Computed values

TaScS6 (Pm), two-dimensional crystal, thickness 1 layer by LDA -> cleaving energy 0.30 J/m2
MoSSe (P6_3mc), two-dimensional crystal, 2 layers thick by PET-OMAD-S+D3(BJ) (machine-learned potential) -> cleaving energy 0.94 J/m2
GaTlGe2Te2 (R3m), two-dimensional crystal, 2 layers thick by LDA -> cleaving energy 0.18 J/m2
rhombohedral bismuth triiodide (R-3), two-dimensional crystal, 4 layers thick by PBE+D3(BJ) -> cleaving energy 0.22 J/m2
ordered Sb2S0.5Se1.5Te (Cm), two-dimensional crystal, thickness 1 layer by r²SCAN+rVV10 -> cleaving energy 0.33 J/m2
HfTiS2Se2 (Cm), sheet, 2 layers by r²SCAN+rVV10 -> cleaving energy 0.33 J/m2
1T-hafnium diselenide (P-3m1), two-dimensional crystal, 4 layers thick by PBE+D3(BJ) -> cleaving energy 0.46 J/m2
ordered Hf0.5Zr0.5SeTe (Pm), two-dimensional crystal, 2 layers thick by optB88-vdW -> cleaving energy 0.40 J/m2